When a Ga atom (with a share of the trapped electrons; neighbours O at 1.84, 1.89 and 1.92 Å; nearest metal In at 2.62 Å; 3.68 Å from the defect) at interstitial H (charge -1; as a hydroxyl; nearest metals Ga at 2.4 Å, Zn at 2.5 Å, In at 2.5 Å, Zn at 3.0 Å and In at 3.0 Å) in amorphous InGaZnO4 with a low mass density of 4.75 g cm⁻³ is calculated with HSE06 ΔSCF on r2SCAN geometries (remark: not checked against measurements; a learned potential made the glass; it may ionize in a larger cell; metals trap two of the electrons, and in HSE06 such forms are almost never as stable as charge +1; without the cell's charged background, about 0.2 eV higher per unit of positive charge), the Ga 2p core-level shift (CLS) from the mean Ga binding energy in the pristine film is -1.04 eV.